Calculated properties

Calculations on a bismuth atom occupying a palladium lattice site (BiPd) in pyrite-type PdSe2 (1 of 8 replaced) with HSE06 hybrid DFT yield a DOS within ~0.4 eV of E_F of 0.415 states/eV per atom.
With vdW-DF2, we obtain for LaYCoIn [Cmc21] a DOS within ~0.4 eV of E_F of 0.725 states/eV per atom.
Calculations on PtRhNiAl3 [I4/mmm] with r²SCAN+rVV10 yield a DOS within ~0.4 eV of E_F of 0.362 states/eV per atom.
Calculations on a silicon atom occupying an indium lattice site (SiIn) in Sr3InO [Pm-3m] (1 of 7 replaced) with DFT (PBEsol) (remark: doubtful: the average over energy may be far from the value at the Fermi level itself, and can even change the other way) yield a DOS within ~0.4 eV of E_F of 0.623 states/eV per atom.
With HSE06 hybrid DFT, we obtain for a neutral phosphorus-on-platinum antisite defect (PPt) in Y8Pt3PSe4 [R-3m] (32-atom supercell) a DOS within ~0.4 eV of E_F of 0.501 states/eV per atom.
Calculations on a platinum atom occupying a gold lattice site (PtAu) in La2AuIn8 [P4/mmm] (1 of 4 replaced) with OFR2 yield a DOS within ~0.4 eV of E_F of 0.450 states/eV per atom.
Calculations on a neutral palladium-on-zinc antisite defect (PdZn) in Pd8Zn2P [P4/mmm] (44-atom supercell) with DFT (PBEsol) yield a DOS within ~0.4 eV of E_F of 0.691 states/eV per atom.
With DFT-LDA, we obtain for Hf4ZnInN2 [P-6m2] a DOS within ~0.4 eV of E_F of 0.335 states/eV per atom.
With AM05, we obtain for Li substituting for Au in LaAuCuGa2 [Cmme] (1 in 6) a DOS within ~0.4 eV of E_F of 0.569 states/eV per atom.
With optB88-vdW, we obtain for a neutral silver-on-lead antisite defect (AgPb) in Cs2AgPbCl6 [I4/m] (40-atom supercell) a DOS within ~0.4 eV of E_F of 0.213 states/eV per atom.
Calculations on a neutral Sn-on-Sc antisite in Sc3CoAl3Sn2 [P31m] (27-atom cell) with HSE06 hybrid DFT yield a DOS within ~0.4 eV of E_F of 0.297 states/eV per atom.
With r2SCAN meta-GGA, we obtain for a neutral oxygen interstitial (O_i) in Ru6IrAg [P4/mmm] (32-atom supercell) a DOS within ~0.4 eV of E_F of 1.056 states/eV per atom.
Calculations on a rhenium atom occupying an iridium lattice site (ReIr) in A15 Mo3Ir (1 of 8 replaced) with r2SCAN meta-GGA yield a DOS within ~0.4 eV of E_F of 1.002 states/eV per atom.
Calculations on a manganese atom occupying a titanium lattice site (MnTi) in TiZnIn2 [P4/mmm] (doped with 25% manganese) with r²SCAN+rVV10 yield a DOS within ~0.4 eV of E_F of 0.399 states/eV per atom, a spin polarisation of the electronic states near the Fermi level of 14.59 %, a total magnetic moment per cell of 4.638 Bohr magnetons and a maximum site-projected spin moment of 4.021 Bohr magnetons.
Calculations on a silicon atom occupying an aluminum lattice site (SiAl) (next to 6 Al, 2 Mo, 2 Rh and 2 W) in WMoRhAl5 [P4/mmm] (1 of 20 replaced) with DFT (PBEsol) yield a DOS within ~0.4 eV of E_F of 0.671 states/eV per atom.
Calculations on a neutral iron-on-silicon antisite defect (FeSi) in LaMnFeSi2 [I-4m2] (25-atom supercell) with HSEsol yield a DOS within ~0.4 eV of E_F of 0.375 states/eV per atom, a spin polarisation of the electronic states near the Fermi level of -21.87 %, a total magnetic moment per cell of 36.01 Bohr magnetons and a maximum site-projected spin moment of 3.937 Bohr magnetons.